First-principles data

*RuF₅ → *RuF₄ + *F on Ru(0001) predosed with zinc to 15.7 atoms nm⁻², 1.02 nm² cell by rev-vdW-DF2 => Ru-F bond length in the transition state (breaking bond) 1.99 Å, absolute value of the transition-state imaginary frequency, frozen slab 36 cm-1, net adsorbate charge at the transition state from Bader analysis -1.86 e, ZPE correction to Ea,fwd 0.02 eV